- single Mo adatom on one layer of pseudomorphic Pt on Ru(0001): r2SCAN+rVV10 (remark: the added element's arrangement is assumed) adatom–Pt bond length (shortest) at the lowest-barrier diffusion transition state 2.55 Å, zTS − z_top(clean) for the lowest-barrier hop 2.12 Å, net Bader charge at the saddle point of the lowest-energy hopping path 0.78 e, unsigned Hirshfeld spin moment of the adatom in the transition state for the easiest hop 3.67 Bohr magnetons
- Ta adatom on Pt(111): r2SCAN+rVV10 (remark: the program warned about an electronic state) adatom–Pt bond length (shortest) at the lowest-barrier diffusion transition state 2.33 Å, zTS − z_top(clean) for the lowest-barrier hop 1.63 Å, net Bader charge at the saddle point of the lowest-energy hopping path 1.47 e, unsigned Hirshfeld spin moment of the adatom in the transition state for the easiest hop 0.00 Bohr magnetons
- single Cu adatom on one layer of pseudomorphic Pt on W(110): r2SCAN+rVV10 (remark: the added element's arrangement is assumed) nearest-neighbor Pt distance at the lowest-energy site 2.47 Å, adatom height at the lowest-energy site, relative to the outermost atom of the clean surface 1.78 Å, net Bader charge at the lowest-energy adsorption site 0.21 e, adatom local spin magnetic moment, magnitude, by Hirshfeld analysis at the energetically most favorable site 0.00 Bohr magnetons
- single Mo adatom on one layer of pseudomorphic Pt on Ir(111): r2SCAN+rVV10 (remark: functionals disagree on its spin; the added element's arrangement is assumed) adatom–Pt bond length (shortest) at the lowest-barrier diffusion transition state 2.53 Å, zTS − z_top(clean) for the lowest-barrier hop 2.10 Å, net Bader charge at the saddle point of the lowest-energy hopping path 0.80 e, unsigned Hirshfeld spin moment of the adatom in the transition state for the easiest hop 3.56 Bohr magnetons